a-GaZnO (Ga:Zn = 2:1), Ga atom (bonded to 4 O and 1 H; to 4 O without the defect; 1.94 Å from the defect) at an O vacancy holding two H (charge 0; as two H on metals; the missing O was bonded to 3 Ga; nearest metals Ga at 1.9 Å, Ga at 2.0 Å, Ga at 2.4 Å, Ga at 3.3 Å and Ga at 3.4 Å) by LAK on r2SCAN geometries (remark: such values missed their lab check; a learned potential made the glass) => C_Q(⁷¹Ga) 26.0 MHz
the reaction Ru(C2H5)* + O* → Ru(C2H4)* + OH* on Ru(10-15) by harmonic transition-state theory on RPBE//rev-vdW-DF2 => log10 of the forward rate constant in s⁻¹ at 200 °C, per site at unit coverages 1.1, log10 of the forward rate constant in s⁻¹ at 300 °C, per site at unit coverages 3.3, log10 of the forward rate constant in s⁻¹ at 400 °C, per site at unit coverages 4.8, log10 of the reverse rate constant in s⁻¹ at 300 °C, per site at unit coverages 2.6
single O-for-Si substitution 3.4 Å under the mixed Si–Ti termination of TiSi(210), axes b < c < a, O relaxes off the site by r2SCAN+rVV10 on rescaled rev-vdW-DF2 geometries (remark: the same calculation in rev-vdW-DF2 missed its lab check on pure metals) => reaction energy for substituting O for Si, consuming H2O(g) and releasing H2(g) and Si(s) 0.21 eV, segregation energy ΔE_seg referenced to a like site 5.0 Å beneath the surface (negative values favour this site) -0.38 eV
gaseous SnHI2, name: hydridodiiodotin by ωB97X-D3(BJ) => Sn–H interatomic distance 1.723 Å, central atom–ligand distance d(Sn–I) 2.645 Å, θ_H-Sn-I 107 degrees, I–Sn–I angle 108 degrees
wurtzite zinc(II) oxide [P6_3mc, hexagonal], Al_Zn-N_O, charge 0, Cs symmetry, local vibrational mode: the 3rd highest of 9 by r²SCAN => fraction of the mode's kinetic energy localized on the defect's Al atom 0.35, fraction of the mode's kinetic energy on an O atom 1.81 Å from the defect's Al (largest fraction among 3 such atoms) 0.31, kinetic energy distribution (KED) fraction for the 2nd most contributing of 3 O atoms located 1.81 Å from the defect Al 0.16, proportion of the vibrational mode's kinetic energy carried by an O neighbour 1.81 Å away from the Al of the defect (3rd greatest share of 3 such neighbours) 0.07, polar angle θ of the displacement relative to c (defect Al) 22 degrees
rearranged form of amorphous SiO2 with OH, recoil ejection of OH from the surface, whole OH group kicked along the outward surface normal, 1 O–Si bond to the surface, group's O atom 0.31 Å below the topmost atom, 1.45 nm² cell, 0 K by r2SCAN+rVV10 on r2SCAN geometries (remark: not checked against measurements; a learned potential made the glass) => rigid separation energy of neutral OH from the surface (no atoms relaxed) 6.11 eV
In1 Ni2 Y2 [Cmmm, orthorhombic], at the r2SCAN equilibrium geometry, lattice constants ordered c < a < b by r2SCAN + Boltzmann transport with a constant mean free path (remark: this method missed its lab check; the bands' parts of the mean Hall coefficient nearly cancel, so unequal scattering could change even its sign; so anisotropic that a polycrystal's value can lie far from the mean) => apparent Hall density at T = 295 K based on the magnitude of the average R_H 8.89 ×10²² cm⁻³, Hall mobility at 295 K divided by the mean free path in nm 0.488 cm2/V·s
an isolated pair of neutral Ne and Cu atoms, lowest electronic state found, relative to the separate atoms by scalar-relativistic LDA (remark: not checked against measurements) => interaction potential at an internuclear distance of 0.15 Å 9810.7 eV, interaction potential at an internuclear distance of 0.2 Å 5577.8 eV, interaction potential at an internuclear distance of 0.25 Å 3519.3 eV, interaction potential at an internuclear distance of 0.3 Å 2363.8 eV, interaction potential at an internuclear distance of 0.35 Å 1587.0 eV, interaction potential at an internuclear distance of 0.4 Å 1089.3 eV